r2SCAN+rVV10 gives SnSi4Ge11 (space group #6) a ΔH_mix relative to Sn5Ge11 (Pm) and Si5Ge11 (Pm) of 13.16 meV/atom.